DFT results

| crystal | space group | case | method | remark | result |
|---|---|---|---|---|---|
| MgBe | P6̄m2, no. 187 | at 8 GPa | r2SCAN+D3(BJ) | doubtful | mean carrier speed at the Fermi energy 9.443 10⁵ m/s |
| CuI₂ | P4/mmm, no. 123 | - | LDA | - | mean carrier speed at the Fermi energy 5.649 10⁵ m/s |
| Eu₂OTe | R3̄m, no. 166 | +1.6% uniaxial deformation along [112̄0] | PBE | - | mean carrier speed at the Fermi energy 1.441 10⁵ m/s; maximum atom-resolved spin moment 6.601 Bohr magnetons; elastic strain energy 0.677 meV per atom; longitudinal stress in uniaxial tension (+) or compression (−) 0.643 GPa |
| MnS | P6₃/mmc, no. 194 | lattice fixed to that of NiS | PBEsol | doubtful | mean carrier speed at the Fermi energy 2.510 10⁵ m/s |